Simulation summary

* monoclinic HfO2 (space group P2_1/c), B-for-Hf substitution, spin state with total moment 1 μB for defect charge 0 and 0 μB for defect charge -1: HISS (remark: it has rearranged away from the named sites; the host also self-traps holes; such barriers missed their lab check, and real ones can be far lower) classical capture barrier from the configuration-coordinate curves (hole capture at charge -1) 0.00 eV, Marcus capture barrier (hole capture at charge -1) 0.00 eV
* 4H-SiC (space group P63mc), P on Si's site next to interstitial H, on the hexagonal site of Si, net spin 0 μB at charge +2 and 1 μB at charge +1, in a metastable form at charge +2: HISS (remark: one charge is never the lowest (negative U); the pair isn't bound at some charges; one vibration describes it poorly; such barriers missed their lab check, and real ones can be far lower) classical capture barrier from the configuration-coordinate curves (hole capture at charge +1) 0.35 eV
* β-Si3N4 (space group P63/m), interstitial Rh, net spin 2 μB at charge +1 and 1 μB at charge 0: r2SCAN meta-GGA (remark: from an extrapolated curve; such barriers missed their lab check, and real ones can be far lower) classical capture barrier from the configuration-coordinate curves (electron capture at charge +1) 1.55 eV, classical capture barrier from the configuration-coordinate curves (hole capture at charge 0) 0.46 eV